Simulation summary

Ga<sub>2</sub>(TeO<sub>3</sub>)<sub>3</sub>·3H<sub>2</sub>O [No. 161] by r²SCAN shifted to the HSE06 gap => direct optical absorption onset E<sub>onset</sub> at 1 μm⁻¹ 5.33 eV, calculated absorption threshold measured from the band-gap energy 0.03 eV, direct optical absorption onset E<sub>onset</sub> at 10 μm⁻¹ 5.51 eV, linear absorption coefficient (direct transitions, 589 nm) 0.00 per μm, ideal solar cell efficiency for a 0.5 μm thick absorber with direct absorption only 0.0 %
Ti1 Zn7 [No. 166] by DFT-r2SCAN => closest Zn–Zn contact distance 2.49 Å, shortest Ti–Zn distance 2.69 Å
As4 Sr3 Ta1 [No. 62] by r²SCAN+rVV10 => cell volume per atom 28 Å3/atom
MgRh2Al2 [P4/mbm] by DFT-r2SCAN => principal component of the electric field gradient at the aluminum site -1.54 ×10²¹ V/m², Al quadrupolar asymmetry parameter η<sub>Q</sub> 0.08, magnitude of the Al quadrupole coupling constant 5.45 MHz, maximum aluminum nuclear quadrupole resonance (NQR) frequency 1.63 MHz
Rb4LiI5 [R-3m] by r²SCAN+rVV10 => average volume of rubidium atoms by Bader partitioning 30.1 Å^3, average volume of lithium atoms by Bader partitioning 5.1 Å^3, average volume of iodine atoms by Bader partitioning 61.8 Å^3
K6 Nb1 P4 [No. 186] by r²SCAN+rVV10 => E<sub>form</sub> -0.6 eV/atom
Cr2 La1 P2 [No. 139] by DFT-r2SCAN => E<sub>form</sub> -1.0 eV/atom
Fe2RhPd [P4/mmm] by DFT-r2SCAN => ρ × λ (worst axis) 14.0 ×10⁻¹⁶ Ω m², spin polarization P of the electric current 61 %
Ba1 F8 Hg2 [No. 97] by r²SCAN shifted to the HSE06 gap => n(0) 1.69, ε<sub>∞</sub> 2.85, real refractive index (589 nm) 1.77, long-wavelength refractive-index anisotropy 0.105, birefringence value (Δn) at λ = 589 nm 0.153, direct optical absorption onset E<sub>onset</sub> at 1 μm⁻¹ 2.38 eV
Na2Zn3(SeO3)4 [C2/c] by DFT-r2SCAN => average Bader charge of Na 0.90 e, average Bader charge of Zn 1.38 e, average Bader charge of Se 2.05 e, average Bader charge of O -1.18 e
Au1 Nb5 Rh4 [No. 123] by DFT-r2SCAN => Nb 4d projected DOS at the Fermi level (states/eV per Nb atom) 1.06, Rh 4d projected DOS at the Fermi level (states/eV per Rh atom) 0.42, Au 5d projected DOS at the Fermi level (states/eV per Au atom) 0.14
Cs2UI2Br4 [I4/mmm] by r²SCAN+U => calculated min. direct gap 1.72 eV, calculated E<sub>g</sub> (with SOC) 1.54 eV
tungsten aluminum boride [No. 63] by DFT-r2SCAN => principal component of the electric field gradient at the tungsten site 6.96 ×10²¹ V/m², W quadrupolar asymmetry parameter η<sub>Q</sub> 0.61, principal component of the electric field gradient at the aluminum site -0.97 ×10²¹ V/m², Al quadrupolar asymmetry parameter η<sub>Q</sub> 0.63, magnitude of the Al quadrupole coupling constant 3.43 MHz, maximum aluminum nuclear quadrupole resonance (NQR) frequency 0.965 MHz
As1 Sb2 Y3 [No. 139] by DFT-HSE06 => calculated band gap 0.0 eV
Ta5V5Si6 [Amm2] by DFT-r2SCAN => DOS at E<sub>F</sub> with SOC 0.54 per eV per atom, E<sub>coh</sub> (SOC) 6.19 eV/atom
VIrAl2 [Fm-3m] by DFT-r2SCAN => average Bader charge of V 0.52 e, average Bader charge of Ir -4.19 e, average Bader charge of Al 1.84 e